Simulation summary

compound & system & functional & result \\
\hline
an isolated pair of neutral Zn and Pb atoms & lowest electronic state found, positive if the Pb end is positive & scalar-relativistic r²SCAN & dipole moment (0.8 Å apart) -0.96 D; dipole moment (0.9 Å apart) 0.00 D; dipole moment (1 Å apart) -0.44 D; dipole moment (1.1 Å apart) -0.23 D; dipole moment (1.2 Å apart) 0.59 D; dipole moment (1.3 Å apart) 0.51 D \\
isolated neutral Mg–Ga diatomic system & lowest electronic state found, positive if the Ga end is positive & scalar-relativistic r²SCAN & dipole moment (1.1 Å apart) -0.80 D; dipole moment (1.2 Å apart) -0.91 D; dipole moment (1.3 Å apart) -1.03 D; dipole moment (1.4 Å apart) -1.17 D; dipole moment (1.5 Å apart) -1.33 D; dipole moment (1.6 Å apart) -1.52 D \\
gaseous Sn(iBu)4 & - & PBE0-D3(BJ) & dipole moment 0.16 D; HOMO energy -7.00 eV; computed HOMO-LUMO gap 6.70 eV; zero-point energy 1275.5 kJ/mol; standard entropy at 298 K 703 J/(mol K); harmonic wavenumber of the strongest infrared band 3114 cm-1 \\
gaseous Os(CO)3 & - & PBE0-D3(BJ) & dipole moment 2.67 D; HOMO energy -6.71 eV; computed HOMO-LUMO gap 3.27 eV; zero-point energy 66.4 kJ/mol; standard entropy at 298 K 367 J/(mol K); harmonic wavenumber of the strongest infrared band 2064 cm-1 \\